Computed values

r2SCAN+rVV10 gives the barium aluminum gallium telluride Ba2AlGa3Te8 (space group P-42m) (remark: doubtful: it includes the strain energy of another functional's geometry) an energy of mixing from BaAl2Te4 and BaGa2Te4 in the P4/nbm structure of -0.260 meV/atom.